Computed values

DFT (r2SCAN) predicts that rhombohedral Mg$_{9}$Y (R$\bar{3}$m) (remark: the magnetic order is undecided) has a total magnetic moment per atom of 0.0 μ_B/atom.